Simulation summary

Task: estimate the r2SCAN+rVV10 result for P6₃/mmc V₂GaC(0001) covered by P6₃/mmc zirconium(0001).
Answer: interface separation energy 4.19 J/m^2, shortest nearest-neighbor distance across the interface 2.57 angstrom and CPD -0.52 eV

Q: What does r2SCAN+rVV10 give for bilayer Sb2S2O (remark: this method failed a lab check: normal stiffness)?
A: The normal interface stiffness (Knn) is 77.3 GPa/nm.

Task: estimate the r2SCAN result for amorphous Hf0.6Si0.4O2 on GaSb (remark: a learned potential made the glass; this method failed its lab check).
Answer: gate insulator density ρ_ins 5.675 g/cc and optical permittivity of the dielectric 3.046

Task: estimate the r2SCAN+rVV10 result for Rh(111) on TaN(10−10) (tungsten carbide structure).
Answer: vertical distance across the interface 2.02 angstrom

Q: What does r2SCAN+rVV10 give for a vanadium(110)/orthorhombic perovskite-type calcium titanate (001) stack (remark: the interface didn't stay intact)?
A: The vertical distance across the interface is 1.21 angstrom.

Q: What does r2SCAN give for aluminum nitride (101̄0) with a Hf₂Ni overlayer?
A: The specific interface energy γi is 1.28 J/m^2.

Task: estimate the r2SCAN with HSE06 band edges result for ErAu on β-Ga2O3(010) (remark: this method failed its lab check; 4f levels left out).
Answer: n-type Schottky barrier 0.00 eV and p-type Schottky barrier 4.18 eV

Task: estimate the r2SCAN+rVV10 result for Cmcm Fe3Al2Si4(010) on P21/c As2S3(010) (remark: this method failed a lab check: work of separation).
Answer: interface separation energy 1.68 J/m^2

Task: estimate the r2SCAN with hybrid band edges result for the gallium nitride–a-Al₀.₆B₀.₄O₁.₅ interface (remark: a learned potential made the glass; this method failed a lab check: barrier for electrons).
Answer: conduction band offset (CBO, barrier for electrons) 3.432 eV

Q: What does r2SCAN+rVV10 give for R3̄m antimony telluride (0001) covered by Pm3̄n niobium-tin(111)?
A: The shortest nearest-neighbor distance across the interface is 2.83 angstrom and the interface dipole is -1.12 eV.

Q: What does r2SCAN+rVV10 give for Sr(111) on Al-ended V2AlC(0001) (211 MAX structure)?
A: The work of interfacial separation per unit area is 1.50 J/m^2, the adhesion work (no more than twice the surface energy of the metal) is 0.86 J/m^2, the wetting angle θ is 0 deg and the vertical distance across the interface is 2.82 angstrom.

Task: estimate the r2SCAN+rVV10 with HSE06 band edges result for P4/mmm MnAl(001) on P-4m2 HgCdTe2(001) [zincblende (100)] (remark: this method failed a lab check: a barrier's change between two metals on one substrate).
Answer: n-type Schottky barrier -0.51 eV and p-type Schottky barrier 0.94 eV

Q: What does r2SCAN+rVV10 give for Pm-3m PaIr3(111) on P63/mmc Ti3Al(0001)?
A: The interface separation energy is 5.13 J/m^2, the shortest nearest-neighbor distance across the interface is 2.57 angstrom and the CPD is 0.11 eV.

Q: What does r2SCAN give for aluminum nitride (0001) with a TiPt₃ overlayer?
A: The specific interface energy γi is 1.85 J/m^2.

Task: estimate the r2SCAN with HSE06 band edges result for 6H-SiC(0001) with a HfGa₂ overlayer (remark: this method failed its lab check).
Answer: n-type Schottky barrier 0.88 eV and p-type Schottky barrier 2.03 eV

Q: What does r2SCAN+rVV10 give for Im3̄m niobium(110) covered by Pnma calcium zirconate (001) (remark: an idealized interface; this method failed its lab check)?
A: The inverse interface capacitance with both electronic and lattice screening is -0.3 m²/F and the ΔEOT (relaxed ions) is -0.1 angstrom.

Q: What does r2SCAN+rVV10 give for R3̄c gallium oxide (011̄2) covered by I4/m Ti₅Te₄(110) (remark: this method failed a lab check: work of separation)?
A: The interface separation energy is 0.96 J/m^2.

Q: What does r2SCAN give for a film of crystalline MoWC₂ on a-HfO₂, interfacial oxygen 4.5 nm⁻² (remark: a learned potential made the glass; this method failed its lab check)?
A: The effective work function is 4.328 eV.

Task: estimate the r2SCAN+rVV10 with HSE06 band edges result for a P6₃/mmc carbon(0001) contact on Pmc2₁ ScAlN₂(010) [wurtzite (10-10)] (remark: this method failed a lab check: a barrier's change between two metals on one substrate).
Answer: n-type Schottky barrier 3.39 eV and p-type Schottky barrier 0.82 eV

Task: estimate the r2SCAN+rVV10 result for P4/nmm LaOF(001) on P63mc MoN(10-10) (remark: an idealized interface; this method failed its lab check).
Answer: inverse areal capacitance of the interface with ions held fixed 1.1 m²/F and EOT increase with ions held fixed 0.4 angstrom

Q: What does r2SCAN with hybrid band edges give for the gallium nitride–a-Zn₀.₇Ti₀.₃O₁.₃ interface (remark: a learned potential made the glass; this method failed a lab check: barrier for electrons)?
A: The conduction band offset (CBO, barrier for electrons) is 0.507 eV.

Q: What does a dielectric-dependent hybrid + spin-orbit coupling give for the interface of Ca₀.₅Pb₀.₅SnO₃ with La₀.₅Bi₀.₅InO₃, pseudomorphic on La₀.₅Bi₀.₅InO₃(001)?
A: The ΔEv (first layer relative to the second layer) is -0.044 eV, the computed bandgap of the first layer is 3.148 eV and the computed bandgap of the second layer is 3.988 eV.

Q: What does r2SCAN give for magnesium substituting for indium at the Au(001)/InP(001) interface (1.43×10¹⁴ per cm²) (remark: the reference site may not be converged; a lone dopant may differ; an idealized interface; this method failed its lab check on Si and Ge)?
A: The impurity segregation energy (interface minus bulk InP) is -0.75 eV.

Task: estimate the r2SCAN+rVV10 with HSE06 band edges result for a Fm3̄m scandium monoselenide (100) contact on R3̄c zinc carbonate (101̄4) (remark: this method failed a lab check: a barrier's change between two metals on one substrate).
Answer: n-type Schottky barrier 1.24 eV and p-type Schottky barrier 4.60 eV

Task: estimate the r2SCAN+rVV10 with HSE06 band edges result for an I4/mcm dinickel boride (101) contact on P3̄m1 hafnium diselenide (0001) (remark: this method failed a lab check: a barrier's change between two metals on one substrate).
Answer: n-type Schottky barrier 0.20 eV and p-type Schottky barrier 0.80 eV

Task: estimate the r2SCAN+rVV10 with HSE06 band edges result for Pmn21 Ag3PS4(110) on I41/amd GdVO4(110) (remark: 4f levels left out).
Answer: ΔEv (film relative to the substrate) 2.90 eV and ΔEc (film relative to the substrate) 0.74 eV

Task: estimate the r2SCAN with HSE06 band edges result for 4H-SiC(0001̄) with a tantalum disilicide overlayer (remark: this method failed its lab check).
Answer: n-type Schottky barrier 1.29 eV and p-type Schottky barrier 1.85 eV
Experiment gives TaSi2 on SiC (6H) a Schottky barrier for electrons of 1.8 eV ((000-1) face, n-type, C-face, as-deposited contact).

Task: estimate the r2SCAN+rVV10 result for P21/c ZrO2(11-1) on I-42m Ag2BaGeS4(001).
Answer: interface separation energy 0.61 J/m^2, shortest nearest-neighbor distance across the interface 2.33 angstrom and interface dipole -0.01 eV

Task: estimate the r2SCAN+rVV10 result for Aea2 Si₂CN₄(100) covered by Fm3̄m rhodium(111).
Answer: shortest nearest-neighbor distance across the interface 2.12 angstrom and interface dipole -0.19 eV

Q: What does a dielectric-dependent hybrid + spin-orbit coupling give for the interface of β-(Al₀.₁₂₅Ga₀.₈₇₅)₂O₃ with β-(Al₀.₇₅In₀.₂₅)₂O₃, pseudomorphic on β-Ga₂O₃(001)?
A: The ΔEc (second layer relative to the first layer) is 0.585 eV, the computed bandgap of the first layer is 5.231 eV and the computed bandgap of the second layer is 6.107 eV.

Task: estimate the r2SCAN+rVV10 result for a nickel(001)/CrB-type yttrium monosilicide (111) stack.
Answer: vertical distance across the interface 1.54 angstrom

Q: What does r2SCAN with HSE06 band edges give for silicon(111) with a tantalum disilicide overlayer, with Pt segregated at the interface (remark: this method failed its lab check)?
A: The n-type Schottky barrier is 0.73 eV and the p-type Schottky barrier is 0.39 eV.